According to HSE06 with spin–orbit coupling, holes in CsSnSe3 (space group P-1) has a highest power factor over relaxation time (300 K) of 14 ×10¹⁰ W/(m K² s), a highest power factor over relaxation time (600 K) of 21 ×10¹⁰ W/(m K² s) and a highest power factor over relaxation time (900 K) of 23 ×10¹⁰ W/(m K² s).